Calculated properties

compound  symmetry  case  method  remark  result
thermal ALD of TiSi on Si-terminated TiSi(210) (axes b < c < a) from Ti(CH3)2Cp2, then Si2H6  -  doses: 10 Pa for 2 s then 100 Pa for 10 s, with 5 s purges  a mean-field microkinetic model on RPBE//rev-vdW-DF2 (worse than guessing on published processes)  this model missed its lab check; growth from the precursor alone may be false; the model has no sink for the precursor's carbon, so any that stays limits growth; no growth of TiSi; that may be false, as this functional puts deposition too far uphill  net Si deposition per ALD cycle at 100 °C 0.00 atoms/nm²; net Ti deposition per ALD cycle at 100 °C 0.00 atoms/nm²; net Si deposition per ALD cycle at 200 °C 0.00 atoms/nm²; net Ti deposition per ALD cycle at 200 °C 0.00 atoms/nm²; net Si deposition per ALD cycle at 300 °C 0.00 atoms/nm²; net Ti deposition per ALD cycle at 300 °C 0.00 atoms/nm²
Hf–N bond breaking by acid (H3O⁺) hydrolysis at an oxidized hafnium nitride surface in water (cluster model: Hf(OH)3-NH2)  -  3 extra explicit H2O, [etchant] = 1 M, hydrolysis pathway  LC-ωPBE-D3(BJ)/SMD//B3LYP-D4  this method missed its lab check; the change with temperature is unreliable; the metal has fewer neighbors than in many solids, so may react far more easily than its film; the metal may hold too few waters; ωB97M-V's barriers on metals are below measured ones  log10 of the Eyring rate constant per bond (s⁻¹) at 80 °C and 1 M etchant 5.5; log10 of the Eyring rate constant per bond (s⁻¹) at 160 °C and 1 M etchant 6.9
germanium (100)-(2×1) with a single chlorine on each dimer atom, after 1.6 Cl per nm² are replaced by fluorine  -  removal of one surface atom as GeF(g), 1.28 nm² slab cell  rev-vdW-DF2//r²SCAN+rVV10  not checked against measurements; an upper bound  lowest removal energy found among the sites, with any ligands supplied by the surface 3.69 eV
a regular Ge-Ge bond near the interface of GeO2 on Ge(001) (model 2)  -  0.0 Å into the Ge from interface 1, total charge 0, reaction: Ge-Ge + H2O → Ge-OH + H-Ge  HISS + transition-state theory with a kT/h prefactor  one path at one site in one model; the bonds that change differ from those named; not checked against measurements  log10 of the zero-point-energy-corrected forward reaction frequency in Hz (s⁻¹) at 125 °C -10.5; log10 of the zero-point-energy-corrected forward reaction frequency in Hz (s⁻¹) at 400 °C -0.7; log10 k_−1 (k_−1 in s⁻¹, reverse step, ZPE-corrected) at 125 °C -2.2; log10 k_−1 (k_−1 in s⁻¹, reverse step, ZPE-corrected) at 400 °C 4.2
CO on AlN(10-10) with every surface Al bonded to one F and every surface N bonded to one H  -  undissociated, 1.08 molecules/nm²  r²SCAN+rVV10  -  distortion energy of the surface on adsorption 0.01 eV; adsorbate distortion energy 0.00 eV; E_int between the deformed adsorbate and surface -0.27 eV; nonlocal dispersion component of E_ads -0.10 eV; ΔZPVE upon adsorption 0.03 eV; highest harmonic wavenumber of the adsorbate 2218 1/cm
surface-bound CH3 on aluminum-terminated Ni2Al3(10-11)  -  -  r²SCAN+rVV10//rev-vdW-DF2  the same calculation in rev-vdW-DF2 missed its lab check  adsorbate binding energy (negative = attractive) -2.53 eV; E_form using CH4 gas and H2 gas as references -0.19 eV
monoclinic zirconia  P2_1/c  Mo atom occupying a Zr lattice site (MoZr), charge 0, spin 1, about C1 symmetry, nucleus: Zr with 7 O at 2.05 to 2.28 Å, 3.43 Å from the atom with the most spin  r²SCAN on HSE06 geometries  hardly checked against measurements for such a metal; the isotropic part is numerically unsure by about 3 MHz; the isotropic part lacks core polarization; in a test radical the isotropic part was over 25% off the all-electron value  ⁹¹Zr isotropic hyperfine coupling constant -4.14 MHz
hydroxylated α-cristobalite SiO2(101) (single silanols, 4.9 OH/nm²)  -  C atom (bonded to 2 H, O and C; one of 4 alike) of intact adsorbed Zr(OEt)4, surface concentration Γ = 0.61 nm⁻²  PBEsol ΔSCF on r²SCAN+rVV10 geometries  its lab check passed, but had no case like this  C 1s core-level binding energy (CLBE, from the surface's pre-adsorption vacuum level, aligned to one measured peak) 291.76 eV
reaction Ru(cymene)(chd)* → Ru(cymene)* + chd* on Ru(10-11)  -  chd: 1,3-cyclohexadiene, cymene: p-cymene  rev-vdW-DF2  this method missed its lab check; the path may rise further; only an estimate, as no saddle converged  barrier height from the adsorbed reactant to the transition state 1.26 eV; TS energy vs. gas-phase reactant -0.73 eV
hydroxyl-covered anatase TiO2(001) with a terminal OH density of 4.7 × 10¹⁴ cm⁻²  -  surface O atom (bonded to Ti; accepting an H bond from O; 0.4 Å below the adsorbate-free surface's top heavy atom) beside reacted Ti(NMe2)4 (turned into C8H25N4Ti (with H from the slab, on O)), surface concentration Γ = 0.78 nm⁻²  PBEsol ΔSCF on r²SCAN+rVV10 geometries  its lab check passed, but had no case like this; the real surface's full reconstruction is left out; other products may be lower  O 1s core-level binding energy (CLBE, from the surface's pre-adsorption vacuum level, aligned to one measured peak) 535.14 eV; binding energy offset of the oxygen 1s photoemission peak from the substrate's own peak -0.55 eV
isolated aluminum adatom supported on monolayer hexagonal BN  -  -  transition-state theory on r²SCAN+rVV10  this method missed its lab check on barriers; only a scale, as the barrier is under 3 kT  jump rate per path along the easiest diffusion direction at 25 °C 4.2e+11 s⁻¹; jump rate per path along the easiest diffusion direction at 100 °C 5.3e+11 s⁻¹; jump rate per path along the easiest diffusion direction at 250 °C 6.7e+11 s⁻¹; jump rate per path along the easiest diffusion direction at 400 °C 7.7e+11 s⁻¹
SiH2I2 adsorbed on Si-terminated MnP-type RhSi(011) (axes b < a < c) precovered with 10.1 F per nm²  -  1.58 nm² cell  r²SCAN+rVV10//rev-vdW-DF2  the same calculation in rev-vdW-DF2 missed its lab check on clean surfaces; the surface itself rearranges; the layer rearranges into a lower form than its reference; the layer has a lower arrangement that the search missed; may include a further rebuilding of the surface  adsorbate binding energy (negative = attractive) -1.47 eV
2H-MoSe2 (space group P63/mmc) with S replacing 2.08% of the Se atoms (6.7×10²⁰ cm⁻³)  -  periodically doped bulk layered solid, neutral dopants, cell held at the pristine r2SCAN+rVV10 size and shape, no spin-orbit interaction  r²SCAN on r²SCAN+rVV10 geometries  not checked against measurements  change in VBM energy due to doping, with the host atom cores as reference 0.006 eV; remaining spectral weight at the top of the valence band 100 %; projection of the VBM state onto S 0.7 %; shift of the conduction band minimum on doping, referenced to the host atomic cores 0.007 eV; spectral weight retained by the conduction band edge 99 %; proportion of the CBM wavefunction residing on S 0.4 %
TiB2 (titanium diboride)  P6/mmm  C in an interstitial position (C(i)), minimum-energy C site, 2 B in the coordination shell, with B dislodged from host lattice sites  r2SCAN meta-GGA  rough, from a coarse k-mesh  trace of the relaxation volume tensor 12.8 Å³
bare monoclinic WO3(001)  -  reaction ZnEt2 → ZnEt* + Et* (dissociative adsorption), in-plane supercell area 1.08 nm²  RPBE//r²SCAN+rVV10  not checked against measurements; charge probably enters the slab's conduction band, so it's sensitive to the k-mesh and method  product energy referenced to the separated reactants, at the energetically preferred site found 0.07 eV
bare (110) surface of RuAl  -  ordered monolayer of the phosphonic acid C6H2F5O3P (R-PO(OH)2 → RPO3H* + ½ H2, R = pentafluorophenyl)  r²SCAN+rVV10 on rev-vdW-DF2 geometries  not checked against measurements; r2SCAN+rVV10's magnetism here may be an artefact; a small difference, which magnifies errors  differential reaction energy per molecule from 2.66 to 3.19 molecules/nm² (negative = favorable) -3.6 eV; differential reaction energy per molecule from 3.19 to 3.99 molecules/nm² (negative = favorable) -2.6 eV
monoclinic hafnium oxide  -  C atom occupying an O lattice site complexed with a La atom occupying a Hf lattice site (CO–LaHf), O sublattice position coordinated by 4 Hf atoms, mean separation 2.20 Å, total spin magnetization 1 μB (charge state -2), 0 μB (charge state -3), metastable state of the -3 defect  HSE06 hybrid DFT  the pair isn't bound at some charges  trap level Et − Ev (2-/3-) 3.95 eV; trap depth Ec − Et (2-/3-) 1.77 eV
SiH3-SiH3 + HF reaction in water (Si–Si cleavage, cluster model of Si)  -  with 6 extra explicit water molecules and 1 M etchant, via an associative route  LC-ωPBE-D3(BJ)/SMD//B3LYP-D4  this method missed its lab check; the change with temperature is unreliable  log10 of the Eyring rate constant per bond (s⁻¹) at 80 °C and 1 M etchant -4.7
alpha-Al2O3  R-3c  Te on O's site, net spin 0 μB at charge +4 and 1 μB at charge +3  HSE06 hybrid DFT  it has rearranged away from the named sites; one charge is never the lowest (negative U); an unsure charge correction  ΔQ in the one-dimensional configuration coordinate diagram (+4/+3) 2.94 amu^½ Å; maximum ionic displacement between the +4 and +3 charge states 0.23 angstrom
amorphous In-Zn-O with In:Zn = 1:2  -  O atom (bonded to 1 In and 3 Zn; 2.94 Å from the defect) at an O vacancy with one H 2.9 Å away (charge -1; as H on metal; the missing O was bonded to 1 In and 3 Zn; the metals nearest to the vacant site are Zn at 1.5 Å, Zn at 1.6 Å, Zn at 1.9 Å, In at 2.7 Å and In at 2.9 Å)  r2SCAN meta-GGA  not checked against measurements; a learned potential made the glass; metals trap two of the electrons, and in HSE06 such forms are almost never as stable as charge +1; without the cell's charged background, about 0.2 eV higher per unit of positive charge; with the core hole its sign may differ  initial-state O 1s core-level binding energy shift relative to the O average in the defect-free film 0.35 eV; initial-state chemical shift of the O 1s XPS binding energy from the same atom's defect-free value 0.10 eV
interstitial H near the interface of amorphous HfO2 on amorphous SiO2  -  0.8 Å into the amorphous HfO2 from interface 1, bonded to 1 O at charge +1, bonded to 2 Hf at charge -1, Fermi level at the VBM of amorphous HfO2, against H2 molecules  HSE06 hybrid DFT  one site in one model; not checked against measurements  E_f (q = +1) -2.98 eV; E_f (q = -1) 4.33 eV
amorphous In-Ga oxide (In:Ga = 2:1)  -  O atom (of a hydroxyl; neighbours In at 2.09 Å (which has 5 O), In at 2.14 Å (6 O), In at 2.55 Å (6 O); H at 0.992 Å; 0.99 Å from the defect) at interstitial H (charge +1; as a hydroxyl; nearest metals In at 2.5 Å, In at 2.5 Å, In at 2.8 Å, In at 3.0 Å and In at 3.1 Å)  HSE06 ΔSCF on r²SCAN geometries  a learned potential made the glass; without the cell's charged background, about 0.2 eV higher per unit of positive charge  O 1s chemical shift in binding energy, referenced to the average of all O sites in the defect-free film 1.59 eV
bare Al(111) surface  -  surface Al atom (bonded to H and 6 Al; 0.3 Å above the adsorbate-free surface's top heavy atom) beside the adsorbed product of the step SiH3* → SiH2* + H* (earlier: SiH4 dissociates at its bond to H), surface concentration Γ = 0.91 nm⁻²  r²SCAN ΔSCF on r²SCAN+rVV10 geometries  its lab check passed, but had no case like this; the product may have lower forms  BE(Al 2p3/2) relative to the Fermi edge with single-line experimental calibration 72.46 eV; binding energy offset of the aluminum 2p3/2 photoemission peak from the substrate's own peak -0.19 eV; Al 2p3/2 BE shift from the substrate line (initial-state part only) -0.28 eV; screening component of the substrate-referenced aluminum 2p3/2 binding-energy shift 0.09 eV
W(110), with half a layer of O in threefold hollows (2×1), after adsorbing 3.5 F per nm²  -  removal of one surface atom as WO2F2(g), 1.13 nm² cell  rev-vdW-DF2//r²SCAN+rVV10  not checked against measurements; an upper bound  lowest removal energy found among the sites, with any ligands supplied by the surface 6.95 eV
amorphous Al2O3 film between (110)-oriented molybdenum electrodes  -  Al atom (bonded to 3 O at 1.79 to 1.91 Å and 2 Mo at 2.66 to 2.97 Å; 2.3 Å into the amorphous Al2O3 from the electrode's outer plane) in a stack  r²SCAN ΔSCF  atoms' shifts narrowly missed their lab check; one small model of the interface; the stack has a lower, rebuilt form; the shift's zero is unsure by a few tenths of an eV; the frozen core made Al's shifts 12% off in test molecules  Al 2p CLS vs. mean BE in a-Al2O3 at 3–5.5 Å from the metal -1.70 eV
cubic yttrium oxide  -  Al atom occupying an Y lattice site complexed with an O monovacancy (AlY–VO), energetically preferred configuration in each charge state  DD-r²SCAN  not checked against measurements  relaxation volume in charge state +1 with the Fermi level at the valence band maximum -14.5 Å³; charge-state +1 relaxation volume, Fermi level pinned to the conduction band edge -9.8 Å³
bare Ti(0001) surface  -  surface Ti atom (bonded to 9 Ti, and to S of the adsorbate; 0.2 Å above the adsorbate-free surface's top heavy atom; one of 2 alike) beside reacted EtSH (split into C2H5S (on Ti) and H (on Ti)), surface concentration Γ = 0.84 nm⁻²  r²SCAN+rVV10  other products may be lower  minimum Ti–Ti bond length 2.84 angstrom; maximum bond distance r_max(Ti–Ti) 3.06 angstrom; Ti(surface)-S(adsorbate) bond distance 2.71 angstrom
gas-phase ligand exchange Cu(dmap)2 + SiH2Cl2 → CuH(dmap) + SiHCl2OCH(CH2N(CH3)2)(CH3)  -  dmap: 1-dimethylamino-2-propoxide  PBE0-D3(BJ)//ωB97X-D3(BJ)  not checked against measurements  enthalpy of TS 1 of 2 at 298 K relative to the separated reactants, doublet surface -42.4 kJ mol⁻¹
hydroxylated bixbyite In2O3(111), with 3.4 bridging OH per nm²  -  reaction O-InMe2* + H2O2 → O-InMe(OMe)* + H2O (oxidant's insertion; following O-H* + InMe3 → O-InMe2* + CH4; the grafted In is bonded to one O and one OH of the surface), 1.78 nm² cell  transition-state theory on RPBE//r²SCAN+rVV10  not checked against measurements; a higher saddle may lie on the way; a lower path may exist; other bonds change too; the barrier may be largely the molecule's release from another site  common logarithm of the barrier-crossing frequency per free site, in s⁻¹, from the gas at 1 Torr and 300 °C -5.3; common logarithm of the barrier-crossing frequency per free site, in s⁻¹, from the gas at 1 Torr and 400 °C -4.4; log10 of the surface reaction rate constant in s⁻¹, starting from the adsorbed state, at 100 °C -4.7; log10 of the surface reaction rate constant in s⁻¹, starting from the adsorbed state, at 200 °C -1.1; log10 of the surface reaction rate constant in s⁻¹, starting from the adsorbed state, at 300 °C 1.3; log10 of the surface reaction rate constant in s⁻¹, starting from the adsorbed state, at 400 °C 3.0
fluorinated ZnO(10-10) (wurtzite) with F at 11.9 per nm²  -  Al atom (in C2H6Al; bonded to 2 C, and to F and O of the surface) of reacted AlMe2Cl (split into C2H6Al (on F, O and Zn) and Cl (on Zn)), surface concentration Γ = 0.75 nm⁻²  HSE06 ΔSCF on r²SCAN+rVV10 geometries  its lab check passed, but had no case like this; the surface is metastable, as it has a lower form; its calibration, in a metal, may not carry over; other products may be lower  Al 2p3/2 core-level binding energy (CLBE, from the surface's pre-adsorption vacuum level, aligned to one measured peak) 80.05 eV
amorphous In-Ga-O with In:Ga = 3:1  -  O atom (bonded to 3 In; 2.82 Å from the defect) at interstitial H (charge -1; as H on metal; nearest metals In at 1.8 Å, In at 2.1 Å, In at 2.8 Å, In at 2.9 Å and In at 3.5 Å)  r2SCAN meta-GGA  not checked against measurements; a learned potential made the glass; usually not the lowest form at this charge; without the cell's charged background, about 0.2 eV higher per unit of positive charge; with the core hole its sign may differ  initial-state O 1s core-level binding energy shift relative to the O average in the defect-free film -0.13 eV; initial-state chemical shift of the O 1s XPS binding energy from the same atom's defect-free value -0.07 eV
a-InGaZnO (In:Ga:Zn = 1:1:4)  -  In atom (bonded to 5 O; to 6 O without the defect; 3.49 Å from the defect) at interstitial H (charge -1; as a hydroxyl; nearest metals Zn at 2.4 Å, Ga at 2.6 Å, Zn at 2.6 Å, Ga at 2.7 Å and Zn at 2.8 Å)  r2SCAN meta-GGA  such values missed their lab check, which had only other elements; a learned potential made the glass; the structure isn't a minimum in HSE06; it may ionize in a larger cell; metals trap two of the electrons, and in HSE06 such forms are almost never as stable as charge +1; includes a lasting rearrangement of the glass  ¹¹⁵In C_Q 386 MHz; quadrupole asymmetry parameter η 0.54